[PBE] ReMoS₃Te (P3m1), Sb-on-Te substitution, 1 in every 4 substituted (remark: doubtful: it includes the strain energy of another functional's geometry): ΔE_sub = -0.26 eV